Computed values

Calculations on the reaction O-H* + ZrI4 → O-ZrI3* + HI (first ligand exchange) on hydroxylated α-Al₂O₃ (0001) with a bridging OH density of 15.3 nm⁻² (cell area 1.37 nm²) with r2SCAN+rVV10 yield a ZPE(TS) − ZPE(adsorbed reactants) of -0.20 eV, a ZPE(TS) − ZPE(separated reactants) of -0.18 eV, a vibrational zero-point contribution to the adsorption energy ΔE_ads in the pre-reaction complex of 0.02 eV and a ΔE_ZPE of reaction, separated products minus separated reactants of -0.17 eV.
With r2SCAN+rVV10, we obtain for the reaction H* + H* → H2(g) (recombinative desorption) at two top atoms that face each other across a trough (In-H and N-H) on otherwise uncovered (101̄0) surface of InN (1.61 nm² supercell) a change in activation barrier due to zero-point energy of -0.09 eV and a ZPE correction to the reaction energy, with separated products as the final state of -0.19 eV.
Calculations on the reaction O-H* + O-SnBr3* → (O)2SnBr2* + HBr (later ligand exchange; following O-H* + SnBr4 → O-SnBr3* + HBr; the grafted Sn is bonded to one O of the surface) on amorphous SiO₂ surface bearing 4.1 OH groups per nm² (1.45 nm² supercell) with r2SCAN+rVV10 (remark: one patch of a glass that a learned potential made) yield a change in activation barrier due to zero-point energy of -0.14 eV and a ZPE correction to the reaction energy, with separated products as the final state of -0.15 eV.
With r2SCAN+rVV10, we obtain for the reaction Ga-N-H* + TiCl4 → Ga-N-TiCl3* + HCl (next cycle's ligand exchange; following N-H* + GaMe3 → N-GaMe2* + CH4 and then N-GaMe2* + NH3 → N-GaMe(NH2)* + CH4 and then N-GaMe(NH2)* + NH3 → N-Ga(NH2)2* + CH4; the grafted Ga is bonded to one N and one NH2 of the surface) on (0001) surface of β-Si₃N₄ covered with NH₂ (6.0 nm⁻²) and NH (6.0 nm⁻²) (cell area 1.50 nm²) a ZPE(TS) − ZPE(adsorbed reactants) of 0.00 eV, a ZPE(TS) − ZPE(separated reactants) of 0.03 eV, a vibrational zero-point contribution to the adsorption energy ΔE_ads in the pre-reaction complex of 0.03 eV and a ΔE_ZPE of reaction, separated products minus separated reactants of -0.17 eV.
Calculations on the etch step I(g) → I (on its neighbour Ge), with the surface's Ge-Ge parted (the first reaction of I• near the Ge-Ge back bond of (*Ge)GeI3; once the site has reacted with 2 HI) on Ge(111), with one H on each top Ge atom (1.25 nm² cell) with r2SCAN+rVV10 (remark: its electronic state is in doubt) yield a ZPVE correction to the activation barrier from the adsorbed state of 0.00 eV.
With r2SCAN+rVV10, we obtain for the etch step *HfF + HF(g) → *HfF-F + H (on 1 O), where F is shared with Hf (HF splitting its H-F bond; once the site has reacted with 1 HF) on amorphous HfO₂ at zero adsorbate coverage (1.19 nm² supercell) (remark: one patch of a glass that a learned potential made) a ZPVE correction to the activation barrier from the adsorbed state of -0.08 eV, a zero-point vibrational energy correction to the TS energy, with separated reactants as the zero of energy of 0.00 eV, a ZPE contribution to the adsorption energy of the unreacted adsorbed state of 0.08 eV and a ZPE(product) − ZPE(separated reactants) of 0.12 eV.
With r2SCAN+rVV10, we obtain for the reaction GeH3SiH3(g) → GeH3* + SiH3* (dissociative adsorption) at the two atoms of one dimer (bare Si and bare Si) on (001)-oriented Si with an otherwise H-saturated 2×1 surface reconstruction (cell area 2.36 nm²) a ZPE(TS) − ZPE(adsorbed reactants) of -0.07 eV, a ZPE(TS) − ZPE(separated reactants) of -0.06 eV, a vibrational zero-point contribution to the adsorption energy ΔE_ads in the pre-reaction complex of 0.01 eV and a ΔZPE_rxn (separated reactants → product) of 0.03 eV.
Calculations on the reaction WF6 → WF5* + F* (dissociative adsorption) on bare InAs(110) (1.57 nm² cell) with r2SCAN+rVV10 yield a difference in zero-point energy between the transition state and the adsorbed state of -0.02 eV, a ZPE correction to the apparent activation barrier, measured from the separated reactants of 0.00 eV, a change in the pre-reaction adsorption energy on including ZPE of 0.02 eV and a ZPE contribution to the overall reaction energy, from the separated reactants to the product of -0.03 eV.